First-principles data

Task: estimate the r2SCAN result for a (1 0 2) slab of CuHfSiAs [P4/nmm, no. 129].
Answer: γ_surf 1.36 J m⁻²